Crystal & Symmetry & Method & 365 nm k value of the film & 365 nm refractive index (RI) of the film \\
\hline
CuAlGe2P4 & #82 & r²SCAN with the gap of HSE06, with independent particles & 1.60 & 3.83 \\
ordered Mg0.2Hg0.8Se & #119 & r²SCAN+rVV10, with independent particles & 1.13 & 2.44 \\
GeSbSe3 & #148 & r²SCAN with the gap of HSE06, with independent particles & 2.24 & 3.80 \\
Sc3TiRh4AsTe3 & Pm & r²SCAN, with independent particles & 2.39 & 2.50 \\
CuAlOTe & #129 & r²SCAN, with independent particles & 1.80 & 1.95 \\
half-Heusler HfRhBi & - & r²SCAN with the gap of HSE06, with independent particles & 2.67 & 4.10 \\
Ta2W3Si10 & #12 & r²SCAN, with independent particles & 2.34 & 4.14 \\
LaAg8Al4 & #139 & r²SCAN, with independent particles & 2.54 & 1.83 \\
TiW3Re4 & #229 & r²SCAN, with independent particles & 3.20 & 3.65 \\
TaSbO4 & #9 & r²SCAN with the gap of HSE06, with independent particles & 0.00 & 2.51 \\
Hf4Ru7As6 & #38 & r²SCAN, with independent particles & 2.65 & 3.08 \\
ordered Sb2Te0.5Se2.5 & #160 & r²SCAN+rVV10 with the gap of HSE06, with independent particles & 4.11 & 2.51 \\
ordered Zr0.5Ti0.5O2 & #13 & r²SCAN with the gap of HSE06, with independent particles & 0.00 & 2.42 \\
In3SnO6 & R-3 & r²SCAN, with independent particles & 0.04 & 1.79 \\
Sn2TaMoO6 & #225 & r²SCAN+U with the gap of HSE06, with independent particles & 0.84 & 3.10 \\
BeTi2O3 & #189 & r²SCAN+U with the gap of HSE06, with independent particles & 1.34 & 2.40 \\
RuGaAl & #123 & r²SCAN, with independent particles & 2.71 & 3.75 \\
Li2AgSb & F-43m & r²SCAN+rVV10 with the gap of HSE06, with independent particles & 2.27 & 4.18 \\
Sr4YRh5Al20Si10 & #83 & r²SCAN, with independent particles & 2.98 & 2.83 \\
ZrIrBi & #216 & r²SCAN+rVV10 with the gap of HSE06, with independent particles & 2.90 & 4.70 \\
SrCaMgAl3Si3P & #6 & r²SCAN with the gap of HSE06, with independent particles & 2.53 & 3.88 \\
Sc2RuAl & #225 & r²SCAN, with independent particles & 2.84 & 3.25 \\
Ti20Ge9Sb3 & #6 & r²SCAN, with independent particles & 1.92 & 2.78 \\
cubic antiperovskite Mg3SbN & - & r²SCAN with the gap of HSE06, with independent particles & 1.30 & 4.29 \\
Ta2WSi6 & #139 & r²SCAN+rVV10, with independent particles & 2.28 & 3.90 \\
MnCoSi4 & #64 & r²SCAN with the gap of HSE06, with independent particles & 2.24 & 3.88 \\
TaSe5 & #63 & r²SCAN+rVV10, with independent particles & 1.15 & 2.78 \\
Ca3Ta4O12F2 & #166 & r²SCAN with the gap of HSE06, with independent particles & 0.00 & 2.09 \\
Ti2RhIr3Zn2 & #224 & r²SCAN, with independent particles & 3.47 & 3.97 \\
Hf4Ti2RhIr5Bi2Sb4 & #115 & r²SCAN with the gap of HSE06, with independent particles & 2.46 & 4.07 \\
TaNbMoSi6 & #151 & r²SCAN, with independent particles & 2.43 & 4.07 \\
ordered Ta0.25Nb0.75N & #187 & r²SCAN, with independent particles & 2.14 & 3.88 \\